DFT results

When the reaction ZrH* + F* + SiH4(g) → ZrH2* + SiH3F(g) at the added Zr atom (originally bonded to 6 F) on β-ZrF4(100) with one added ZrF4 unit (A = 1.54 nm² per surface cell) is calculated with ωB97M-V//r2SCAN+rVV10 (remark: not checked against measurements), the ligand-uptake reaction energy is 0.65 eV.
We ran RPBE//r2SCAN+rVV10 on the reaction InCl3(THF)* + THF(g) → InCl3(THF)2* at a top In atom (originally bonded to 5 O) on clean In2O3(111) slab with the bixbyite structure (A = 1.78 nm² per surface cell) (remark: not checked against measurements; a state may be metastable) and found that its ligand-uptake reaction energy is 0.69 eV.
When the reaction Al(tfac)* + F* + Htfac(g) → Al(tfac)2* + HF(g) (tfac = trifluoroacetylacetonate) at a top Al atom (originally bonded to 6 F) on α-AlF3(01-12) at the hexacoordinated surface site (A = 1.92 nm² per surface cell) is calculated with ωB97M-V//r2SCAN+rVV10 (remark: not checked against measurements; a state may be metastable), the ligand-uptake reaction energy is -0.07 eV.
We ran ωB97M-V//r2SCAN+rVV10 on the reaction Sc(CH3CN)* + CH3CN(g) → Sc(CH3CN)2* at a top Sc atom (originally bonded to 5 F) on ScF3(100) at its fivefold site (1.62 nm² cell) (remark: not checked against measurements; a state may be metastable; includes a rearrangement of the surface) and found that its ligand-uptake reaction energy is -0.47 eV.
We ran r2SCAN+rVV10 on the reaction Ga* + F* + Ga(NMe2)3(g) → Ga(NMe2)* + GaF(NMe2)2(g) at the added Ga atom (originally bonded to 6 F) on GaF3(01-12) + 1 GaF3 unit (A = 2.01 nm² per surface cell) (remark: not checked against measurements; a state may be metastable) and found that its ligand-uptake reaction energy is -1.10 eV.
When the reaction Hf(OH)* + F* + H2O(g) → Hf(OH)2* + HF(g) at a top Hf atom (originally bonded to 6 F; already out on the surface, 6.3 Å from its lattice site) on fluorinated monoclinic HfO2(-111), with 18.3 F per nm² (in a rebuilt form of the surface, 1.31 nm² cell) is calculated with rev-vdW-DF2//r2SCAN+rVV10 (remark: not checked against measurements; the surface has many rebuilt forms, and lower ones may exist; the surface is metastable, as it has a lower form), the ligand-uptake reaction energy is 0.16 eV.
When the reaction YH2* + F* + SiH4(g) → YH3* + SiH3F(g) at a top Y atom (originally bonded to 3 O and 3 F) on F-terminated bixbyite Y2O3(111) (3.1 F nm⁻²) (A = 1.94 nm² per surface cell) is calculated with HSE06-D3(BJ)//r2SCAN+rVV10 (remark: not checked against measurements), the ligand-uptake reaction energy is 1.24 eV.
When the reaction NiH* + F* + SiH4(g) → NiH2* + SiH3F(g) at a top Ni atom (originally bonded to 5 F) on NiF2(110) facet (A = 1.20 nm² per surface cell) is calculated with ωB97M-V//r2SCAN+rVV10 (remark: not checked against measurements), the ligand-uptake reaction energy is 0.23 eV.
We ran r2SCAN+rVV10 on the reaction Sn(SCH3)2* + CH3SH(g) → Sn(SCH3)3* + H* (on O) at a top Sn atom (originally bonded to 5 O) on bare rutile-phase SnO2(110) slab (A = 1.29 nm² per surface cell) (remark: not checked against measurements; a state may be metastable; sensitive to the slab's thickness) and found that its ligand-uptake reaction energy is -0.82 eV.